Calculated properties

## reaction Rh(cod)(Cp)* → Rh(cyclo[CCH2CH2CHCHCH2CH2CH])(Cp)* + H* on Rh(211) precovered with 7.9 O per nm², 1.78 nm² cell, cod: 1,5-cyclooctadiene
harmonic transition-state theory on r2SCAN+rVV10//rev-vdW-DF2 results
remark: the same calculation in rev-vdW-DF2 missed its lab check on clean surfaces' barriers; the barrier may be too high, as the path starts above the reactants' lowest state; the layer rearranges into a higher form than its reference, and a lower one may exist; the slab's lower magnetic state isn't used; may be too fast, as any rise to the separated fragments isn't counted
log10 γ (reaction probability per gas-phase collision with the surface, no blocking by the layer, 300 °C): 0.0

## cubic Y2O3 (space group Ia-3), N on O's site next to a vacancy of Y, charge -3, spin 1/2, on the Y site with 6 O at a mean 2.28 Å, about C1 symmetry, nucleus: Y with 1 N at 2.23 Å and 5 O at 2.23 to 2.43 Å, 2.23 Å from the atom with the most spin
PBEsol on HSE06 geometries results
spin-up minus spin-down electron count in the atom's Voronoi cell: 0.001 electrons

## an O vacancy near the interface of SiO2 on the polar faces of GaN, 1.1 Å into the amorphous SiO2 from interface 2, the N face, (000-1), of GaN against SiO2, total charge 0, reaction: Si-Si + HF → Si-F + H-Si
HSE06 + transition-state theory with a kT/h prefactor results
remark: one path at one site in one model; more than one step, with one saddle converged; not checked against measurements
log10 of the ZPE-corrected forward rate constant in s⁻¹ at 125 °C: -11.0
log10 of the ZPE-corrected forward rate constant in s⁻¹ at 400 °C: -1.0
log10(k_rev/s⁻¹) with zero-point energy correction at 125 °C: -9.4
log10(k_rev/s⁻¹) with zero-point energy correction at 400 °C: -0.1

## Ru(C2H5)F4* dissociation into RuF4* and C2H5* on the Al/Ru-terminated RuAl(110) surface
harmonic transition-state theory on r2SCAN+rVV10//rev-vdW-DF2 results
remark: the same calculation in rev-vdW-DF2 missed its lab check on barriers; only an estimate, as no saddle converged; the slab's lower magnetic state isn't used
200 °C forward rate constant, log10(k/s⁻¹): -1.0
300 °C forward rate constant, log10(k/s⁻¹): 1.5
400 °C forward rate constant, log10(k/s⁻¹): 3.2

## (100) silicon with a 2×1 dimer reconstruction and every dimer atom singly F-terminated, etch step (*Ge)(*Si)(*SiF)SiF + F2(g) → (*Si)(*SiF)SiF2 + *GeF (F2 breaking the Si-Ge back bond; Ge in place of one of the site's Si neighbours), 1.18 nm² cell
rev-vdW-DF2//r2SCAN+rVV10 results
remark: not checked against measurements
ΔE (separated reactants → product): -6.14 eV

## quartz (silica) (space group P3221), defect pair of copper at an interstitial site and substitutional gallium on the silicon site, charge 0
r2SCAN meta-GGA results
mean Bader charge on 2 O atoms at 1.4 Å from the defect centre: -1.48 e
net Bader charge of one oxygen atom located 2.7 Å from the centre of the defect: -1.48 e
net Bader charge of one silicon atom located 2.7 Å from the centre of the defect: 3.25 e
net Bader charge of one silicon atom located 2.8 Å from the centre of the defect: 3.25 e
net Bader charge of one oxygen atom located 2.9 Å from the centre of the defect: -1.48 e
net Bader charge of one oxygen atom located 3.3 Å from the centre of the defect: -1.60 e

## m-hafnium oxide, defect pair of hydrogen at an interstitial site and substitutional silicon on the hafnium site, net spin 1 μB at charge 0 and 0 μB at charge -1
HISS results
remark: one charge is never the lowest (negative U); one vibration describes it poorly; the host also self-traps holes; such barriers missed their lab check, and real ones can be far lower
activation barrier for capture of a hole at charge -1, Marcus model: 0.00 eV

## hexagonal La2O3 (space group P-3m1), F on O's site next to Ge on La's site, charge +1, spin 1/2, on the O site with 6 La at a mean 2.73 Å, about Cs symmetry, nucleus: La with 7 O at 2.34 to 2.69 Å, 3.47 Å from the atom with the most spin, mean of 2 alike
HSE06 hybrid DFT results
remark: this charge is never the stable one; the isotropic part lacks core polarization
principal ¹³⁹La hyperfine coupling of smallest magnitude: 14.9 MHz
principal ¹³⁹La hyperfine coupling of second-largest magnitude: 15.4 MHz
eigenvalue of the ¹³⁹La hyperfine interaction tensor with the largest absolute value: 17.3 MHz

## Si dangling bond (two Si and one O back bonds) near the interface of Al-doped HfO2/SiO2/Si(001), 0.4 Å into the Si from interface 4, the lower (001) face of Si against SiO2, total charge 0, reaction: Si• + H2 → Si-H + H
r2SCAN meta-GGA results
remark: one path at one site in one model; the released atom ends up bonded, not free; an end point may not be fully relaxed; the path dips below its start; the reactants have a lower arrangement; the same calculation in HSE06 missed its lab check
EIS relative to neutral DB + H2(g): 0.18 eV

## MoC (molybdenum monocarbide) (space group P-6m2), osmium diffusing by the vacancy mechanism, on Mo's site, paired with a vacancy of Mo
PBEsol on r2SCAN geometries results
remark: the same calculation in r2SCAN missed its lab check
activation energy of diffusion at a fixed vacancy concentration: 3.27 eV

## amorphous In-Ga-O with In:Ga = 1:1, defect-free
LAK ΔSCF on r2SCAN geometries results
remark: such values missed their lab check; a learned potential made the glass
change in the average core-level binding-energy difference O 1s minus In 3d from crystalline In2O3, maximum among 8 quenched samples: 0.17 eV
1-standard-deviation spread of the change in the mean oxygen 1s minus indium 3d binding energy difference over 8 quenched samples: 0.06 eV

## gaseous MoFCl3, name: trichlorofluoromolybdenum
binary-encounter-Bethe (BEB) theory on G0W0 levels//ωB97X-D3(BJ) results
remark: not checked against measurements
ionization rate constant Kiz for Maxwellian electrons at Te = 2 eV: 2.9e-16 m³/s
ionization rate constant Kiz for Maxwellian electrons at Te = 3 eV: 2.7e-15 m³/s
ionization rate constant Kiz for Maxwellian electrons at Te = 5 eV: 1.9e-14 m³/s
ionization rate constant Kiz for Maxwellian electrons at Te = 10 eV: 1.1e-13 m³/s